Formula	Symmetry	Method	Result
Ti6GaSb2	P-62m	r2SCAN meta-GGA	titanium 3d density of states at the Fermi energy per eV per titanium atom 0.63; gallium 4s density of states at the Fermi energy per eV per gallium atom 0.007; gallium 4p density of states at the Fermi energy per eV per gallium atom 0.071; antimony 5s density of states at the Fermi energy per eV per antimony atom 0.001; antimony 5p density of states at the Fermi energy per eV per antimony atom 0.090
Ta4MoS10	Cm	r²SCAN+rVV10	tantalum 5d density of states at the Fermi energy per eV per tantalum atom 0.53; molybdenum 4d density of states at the Fermi energy per eV per molybdenum atom 0.38; sulfur 3p density of states at the Fermi energy per eV per sulfur atom 0.076
CaScRh2	P4/mmm	r2SCAN meta-GGA	calcium 3d density of states at the Fermi energy per eV per calcium atom 0.21; scandium 3d density of states at the Fermi energy per eV per scandium atom 0.28; rhodium 4d density of states at the Fermi energy per eV per rhodium atom 0.21
Ba6NiPd2Au	R3	r2SCAN meta-GGA	barium 5d density of states at the Fermi energy per eV per barium atom 0.67; nickel 3d density of states at the Fermi energy per eV per nickel atom 0.17; palladium 4d density of states at the Fermi energy per eV per palladium atom 0.061; gold 5d density of states at the Fermi energy per eV per gold atom 0.023